When Li3In2 (R-3m) (+1% biaxial strain in the (0001) plane, other dimensions held) is calculated with DFT (r2SCAN) (remark: doubtful: the differences between the cells may be largely numerical noise or rounding), the minimum first-shell coordination distance d_min of Li is 2.779 Å. When Li3 Rb1 S2 (C2/m, #12) is calculated with hybrid DFT (HSE06), the minimum first-shell coordination distance d_min of Li is 2.268 Å and the longest Li–X distance (X = first-shell neighbor) is 2.787 Å.